Computed values

We ran r2SCAN+rVV10 on SrRuSb2 (space group P4/nmm) and found that its nearest neighbours (Ru–Sb) is 2.59 Å, its nearest neighbours (Sb–Sb) is 3.10 Å and its nearest neighbours (Sr–Sb) is 3.39 Å. We ran r2SCAN meta-GGA on Ti₄Ru₅In (space group P4/mmm) and found that its nearest neighbours (Ti–Ru) is 2.58 Å and its nearest neighbours (Ru–In) is 2.81 Å. We ran r2SCAN meta-GGA on MgFeGe (space group P4/nmm) and found that its nearest neighbours (Fe–Ge) is 2.51 Å and its nearest neighbours (Mg–Ge) is 2.75 Å. When TiPtZn (space group P-62m) is calculated with r2SCAN meta-GGA, the nearest neighbours (Pt–Zn) is 2.61 Å and the nearest neighbours (Ti–Pt) is 2.74 Å. We ran r2SCAN+U on ZnCoF₆ (space group R-3) and found that its nearest neighbours (Co–F) is 1.79 Å and its nearest neighbours (Zn–F) is 2.01 Å. We ran r2SCAN meta-GGA on LiYMg2S4 (space group P2/m) and found that its nearest neighbours (Mg–S) is 2.56 Å, its nearest neighbours (Li–S) is 2.62 Å and its nearest neighbours (Y–S) is 2.69 Å. We ran r2SCAN meta-GGA on MnSc3Se6 (space group R3) and found that its nearest neighbours (Mn–Se) is 2.60 Å and its nearest neighbours (Sc–Se) is 2.67 Å. When Ti₃Si₂ (space group P4/mbm) is calculated with r2SCAN meta-GGA, the nearest neighbours (Si–Si) is 2.39 Å and the nearest neighbours (Ti–Si) is 2.55 Å. We ran r2SCAN+U+rVV10 on V3SBr7 (space group Cm) and found that its nearest neighbours (V–S) is 2.34 Å and its nearest neighbours (V–Br) is 2.52 Å. We ran r2SCAN meta-GGA on Sr₂Ag₄Zn₃Sn (space group P-4m2) and found that its nearest neighbours (Ag–Zn) is 2.58 Å, its nearest neighbours (Ag–Sn) is 2.77 Å and its nearest neighbours (Sr–Ag) is 3.40 Å. When Ba₂Ag₁₅Sn₂ (space group R-3m) is calculated with r2SCAN meta-GGA, the nearest neighbours (Ag–Ag) is 2.82 Å, the nearest neighbours (Sn–Sn) is 2.83 Å and the nearest neighbours (Ba–Ag) is 3.47 Å. We ran r2SCAN+U on TlAcFe₂O₆ (space group Imm2) and found that its nearest neighbours (Fe–O) is 1.96 Å, its nearest neighbours (Tl–O) is 2.19 Å and its nearest neighbours (Ac–O) is 2.41 Å. We ran r2SCAN+rVV10 on Cu₆NbVTe₈ (space group P-42m) and found that its nearest neighbours (Cu–Te) is 2.55 Å, its nearest neighbours (V–Te) is 2.56 Å and its nearest neighbours (Nb–Te) is 2.66 Å. We ran r2SCAN meta-GGA on NbNi2Si2 (space group I4/mmm) and found that its nearest neighbours (Ni–Si) is 2.23 Å and its nearest neighbours (Nb–Si) is 2.78 Å. We ran r2SCAN meta-GGA on ordered Ba₀.₅Ca₀.₅HgF₄ (space group I-4m2) and found that its nearest neighbours (Ca–F) is 2.39 Å, its nearest neighbours (Hg–F) is 2.43 Å and its nearest neighbours (Ba–F) is 2.60 Å. When TlInSn₂Br₆ (space group R3) is calculated with r2SCAN+rVV10, the nearest neighbours (Sn–Br) is 2.77 Å, the nearest neighbours (In–Br) is 3.23 Å and the nearest neighbours (Tl–Br) is 3.33 Å. We ran r2SCAN meta-GGA on La₁₁Mg₉Ni₄ (space group Cmmm) and found that its nearest neighbours (La–Ni) is 2.84 Å, its nearest neighbours (Mg–Ni) is 3.11 Å and its nearest neighbours (La–Mg) is 3.33 Å. When Sr₂Ca (space group I4/mmm) is calculated with r2SCAN meta-GGA, the nearest neighbours (Sr–Ca) is 4.10 Å. When Cs₂ZnSe₂ (space group Ibam) is calculated with r2SCAN+rVV10, the nearest neighbours (Zn–Se) is 2.50 Å and the nearest neighbours (Cs–Se) is 3.58 Å. When K₃PrNd₂S₆ (space group C2/m) is calculated with r2SCAN+rVV10, the nearest neighbours (Nd–S) is 2.86 Å, the nearest neighbours (Pr–S) is 2.88 Å and the nearest neighbours (K–S) is 3.19 Å. When C₁₄H₁₁ClN₂OS (space group P-1) is calculated with r2SCAN+rVV10, the nearest neighbours (H–N) is 1.02 Å, the nearest neighbours (C–H) is 1.08 Å, the nearest neighbours (C–O) is 1.23 Å, the nearest neighbours (C–N) is 1.33 Å, the nearest neighbours (C–C) is 1.38 Å and the nearest neighbours (C–S) is 1.68 Å. We ran r2SCAN meta-GGA on Zr3FeCo8 (space group R3m) and found that its nearest neighbours (Co–Co) is 2.40 Å, its nearest neighbours (Zr–Co) is 2.73 Å and its nearest neighbours (Fe–Co) is 2.76 Å. We ran r2SCAN+U on Fe₂CrO₅ (space group C2/c) and found that its nearest neighbours (Cr–O) is 1.86 Å and its nearest neighbours (Fe–O) is 1.91 Å. When Y₂MgRh (space group P4/mmm) is calculated with r2SCAN meta-GGA, the nearest neighbours (Y–Rh) is 2.97 Å and the nearest neighbours (Y–Mg) is 3.37 Å. When Zr2CoZn (space group Amm2) is calculated with r2SCAN meta-GGA, the nearest neighbours (Co–Zn) is 2.64 Å, the nearest neighbours (Zr–Co) is 2.73 Å and the nearest neighbours (Zr–Zn) is 2.76 Å. We ran r2SCAN meta-GGA on AgPbCuO₄ (space group Imma) and found that its nearest neighbours (Cu–O) is 1.88 Å, its nearest neighbours (Pb–O) is 2.15 Å and its nearest neighbours (Ag–O) is 2.24 Å. When Gd₂CoSiI₂ (space group P3m1) is calculated with r2SCAN+rVV10, the nearest neighbours (Co–Si) is 2.33 Å, the nearest neighbours (Gd–Co) is 2.99 Å, the nearest neighbours (Gd–Si) is 2.99 Å and the nearest neighbours (Gd–I) is 3.16 Å. When Zr5AlSb2 (space group I4/mcm) is calculated with r2SCAN meta-GGA, the nearest neighbours (Al–Al) is 2.77 Å, the nearest neighbours (Zr–Zr) is 2.77 Å, the nearest neighbours (Zr–Al) is 2.89 Å and the nearest neighbours (Zr–Sb) is 2.92 Å. We ran r2SCAN meta-GGA on YHfZn17 (space group R3m) and found that its nearest neighbours (Zn–Zn) is 2.48 Å, its nearest neighbours (Hf–Zn) is 2.93 Å and its nearest neighbours (Y–Zn) is 3.08 Å. We ran r2SCAN meta-GGA on Sc₃Zr₃NiTe₂ (space group P-62m) and found that its nearest neighbours (Zr–Ni) is 2.61 Å and its nearest neighbours (Sc–Te) is 3.02 Å. When VAt₂Cl (space group Cmcm) is calculated with r2SCAN+rVV10, the nearest neighbours (V–Cl) is 2.37 Å and the nearest neighbours (V–At) is 2.85 Å. When Rb₆Ta₄S₂₅ (space group C2/c) is calculated with r2SCAN+rVV10, the nearest neighbours (S–S) is 2.05 Å, the nearest neighbours (Ta–S) is 2.22 Å and the nearest neighbours (Rb–S) is 3.31 Å.